Computed values

formula & symmetry & theory & inverse volume compressibility [GPa] \\
\hline
RhSc3Si3 & Pnma & r2SCAN meta-GGA & 126 \\
Ru2CeB2 & Fddd & r2SCAN meta-GGA & 169 \\
SrAsS3 & P1 & r2SCAN+rVV10 & 22.8 \\
Al2ZnS4 & P-42m & r2SCAN meta-GGA & 59.0 \\
GaCo4Zr & F-43m & r2SCAN meta-GGA & 134 \\
BiAgBa2O6 & C2/m & r2SCAN meta-GGA & 57.1 \\
Cu4Ni & I4/mmm & r2SCAN meta-GGA & 175 \\
C6H10N2Na2O10S2Zn & P21/c & r2SCAN+rVV10 & 27.7 \\
SrO2 & Pnma & r2SCAN meta-GGA & 70.4 \\
C8H12CdN8O4 & P21/c & r2SCAN+rVV10 & 15.0 \\
tavorite-type LiTiO5P & - & r2SCAN meta-GGA & 85.7 \\
Zr4AuC3 & P63/mmc & r2SCAN meta-GGA & 181 \\